First-principles data

K3LiIrO4 (space group C2/c), temperature: 300 K / DFT (r2SCAN) / phonon frequency at which cumulative κ_lat reaches 50% of the total 46 cm^-1 / phonon frequency at which cumulative κ_lat reaches 90% of the total 203 cm^-1
NiCrO(PO4) (space group C2/c), temperature: 300 K / r2SCAN+U / phonon frequency at which cumulative κ_lat reaches 50% of the total 94 cm^-1 / phonon frequency at which cumulative κ_lat reaches 90% of the total 226 cm^-1
Bi3CoO7 (space group Ama2), at 300 K / r2SCAN+U / phonon frequency at which cumulative κ_lat reaches 50% of the total 43 cm^-1 / phonon frequency at which cumulative κ_lat reaches 90% of the total 181 cm^-1
InAlSe2 (space group I4/mcm), temperature: 300 K / r2SCAN+rVV10 / phonon frequency at which cumulative κ_lat reaches 50% of the total 65 cm^-1 / phonon frequency at which cumulative κ_lat reaches 90% of the total 167 cm^-1
FeMo3S4 (space group P-1), temperature: 300 K / DFT (r2SCAN) / phonon frequency at which cumulative κ_lat reaches 50% of the total 52 cm^-1 / phonon frequency at which cumulative κ_lat reaches 90% of the total 202 cm^-1
BaH2 (barium hydride) (space group Pnma), temperature: 300 K / DFT (r2SCAN) / phonon frequency at which cumulative κ_lat reaches 50% of the total 58 cm^-1 / phonon frequency at which cumulative κ_lat reaches 90% of the total 96 cm^-1
MnTiGeO6 (space group P42nm), at 300 K / r2SCAN+U / phonon frequency at which cumulative κ_lat reaches 50% of the total 102 cm^-1 / phonon frequency at which cumulative κ_lat reaches 90% of the total 272 cm^-1
Cd2ZnSe3 (space group Imm2), temperature: 300 K / r2SCAN+rVV10 / phonon frequency at which cumulative κ_lat reaches 50% of the total 28 cm^-1 / phonon frequency at which cumulative κ_lat reaches 90% of the total 73 cm^-1
SrMn2AsP (space group I4mm), at 600 K / DFT (r2SCAN) / phonon frequency at which cumulative κ_lat reaches 50% of the total 58 cm^-1 / phonon frequency at which cumulative κ_lat reaches 90% of the total 161 cm^-1
SrCdB2O5 (space group C2/c), temperature: 600 K / DFT (r2SCAN) / phonon frequency at which cumulative κ_lat reaches 50% of the total 44 cm^-1 / phonon frequency at which cumulative κ_lat reaches 90% of the total 136 cm^-1
SrAs2O6 (space group P-31m), temperature: 600 K / DFT (r2SCAN) / phonon frequency at which cumulative κ_lat reaches 50% of the total 96 cm^-1 / phonon frequency at which cumulative κ_lat reaches 90% of the total 367 cm^-1
Ca2Fe2O7 (space group Imma), temperature: 300 K / r2SCAN+U / phonon frequency at which cumulative κ_lat reaches 50% of the total 78 cm^-1 / phonon frequency at which cumulative κ_lat reaches 90% of the total 302 cm^-1
VP2O7 (space group C2/c), temperature: 600 K / r2SCAN+U / phonon frequency at which cumulative κ_lat reaches 50% of the total 73 cm^-1 / phonon frequency at which cumulative κ_lat reaches 90% of the total 527 cm^-1
YMoN3 (space group C2/c), at 300 K / DFT (r2SCAN) / phonon frequency at which cumulative κ_lat reaches 50% of the total 60 cm^-1 / phonon frequency at which cumulative κ_lat reaches 90% of the total 168 cm^-1
CuAu-ordered GaAlAs2 (space group P-4m2), at 300 K / DFT (r2SCAN) / phonon frequency at which cumulative κ_lat reaches 50% of the total 61 cm^-1 / phonon frequency at which cumulative κ_lat reaches 90% of the total 119 cm^-1
Zr2TeS3 (space group C2/m), temperature: 600 K / r2SCAN+rVV10 / phonon frequency at which cumulative κ_lat reaches 50% of the total 40 cm^-1 / phonon frequency at which cumulative κ_lat reaches 90% of the total 109 cm^-1
olivine-type sodium tetrachlorozincate, temperature: 300 K / DFT (r2SCAN) / phonon frequency at which cumulative κ_lat reaches 50% of the total 32 cm^-1 / phonon frequency at which cumulative κ_lat reaches 90% of the total 86 cm^-1
CsCl-type TiRu, temperature: 300 K / DFT (r2SCAN) / phonon frequency at which cumulative κ_lat reaches 50% of the total 158 cm^-1 / phonon frequency at which cumulative κ_lat reaches 90% of the total 259 cm^-1
Sr4Se3S (space group R-3m), temperature: 600 K / r2SCAN+rVV10 / phonon frequency at which cumulative κ_lat reaches 50% of the total 66 cm^-1 / phonon frequency at which cumulative κ_lat reaches 90% of the total 115 cm^-1
Cu2BeSiSe4 (space group I-42m), temperature: 300 K / DFT (r2SCAN) / phonon frequency at which cumulative κ_lat reaches 50% of the total 41 cm^-1 / phonon frequency at which cumulative κ_lat reaches 90% of the total 98 cm^-1
Pb2HgO2I2 (space group C2/m), at 300 K / r2SCAN+rVV10 / phonon frequency at which cumulative κ_lat reaches 50% of the total 36 cm^-1 / phonon frequency at which cumulative κ_lat reaches 90% of the total 86 cm^-1
Mg2SnGeN4 (space group Pmn21), temperature: 300 K / DFT (r2SCAN) / phonon frequency at which cumulative κ_lat reaches 50% of the total 70 cm^-1 / phonon frequency at which cumulative κ_lat reaches 90% of the total 190 cm^-1
AgScCr2O8 (space group I-4m2), temperature: 300 K / DFT (r2SCAN) / phonon frequency at which cumulative κ_lat reaches 50% of the total 63 cm^-1 / phonon frequency at which cumulative κ_lat reaches 90% of the total 227 cm^-1
magnesite (magnesium carbonate), temperature: 600 K / DFT (r2SCAN) / phonon frequency at which cumulative κ_lat reaches 50% of the total 156 cm^-1 / phonon frequency at which cumulative κ_lat reaches 90% of the total 284 cm^-1
Mg2ZnTeO6 (space group R3), temperature: 600 K / DFT (r2SCAN) / phonon frequency at which cumulative κ_lat reaches 50% of the total 64 cm^-1 / phonon frequency at which cumulative κ_lat reaches 90% of the total 153 cm^-1
Li2NiW2O8 (space group P-1), temperature: 600 K / r2SCAN+U / phonon frequency at which cumulative κ_lat reaches 50% of the total 68 cm^-1 / phonon frequency at which cumulative κ_lat reaches 90% of the total 328 cm^-1
Li2WO3(TeO3) (space group P21/c), temperature: 300 K / DFT (r2SCAN) / phonon frequency at which cumulative κ_lat reaches 50% of the total 43 cm^-1 / phonon frequency at which cumulative κ_lat reaches 90% of the total 117 cm^-1
Cr2VSe4 (space group C2/m), temperature: 600 K / DFT (r2SCAN) / phonon frequency at which cumulative κ_lat reaches 50% of the total 66 cm^-1 / phonon frequency at which cumulative κ_lat reaches 90% of the total 136 cm^-1
olivine nickel(III) phosphate, temperature: 600 K / r2SCAN+U / phonon frequency at which cumulative κ_lat reaches 50% of the total 71 cm^-1 / phonon frequency at which cumulative κ_lat reaches 90% of the total 188 cm^-1
cubic tricobalt tetraselenide, temperature: 300 K / DFT (r2SCAN) / phonon frequency at which cumulative κ_lat reaches 50% of the total 60 cm^-1 / phonon frequency at which cumulative κ_lat reaches 90% of the total 145 cm^-1
Mg14NiCoO16 (space group Pmmm), temperature: 600 K / r2SCAN+U / phonon frequency at which cumulative κ_lat reaches 50% of the total 99 cm^-1 / phonon frequency at which cumulative κ_lat reaches 90% of the total 346 cm^-1
ZnInON (space group Pmc21), at 600 K / DFT (r2SCAN) / phonon frequency at which cumulative κ_lat reaches 50% of the total 51 cm^-1 / phonon frequency at which cumulative κ_lat reaches 90% of the total 138 cm^-1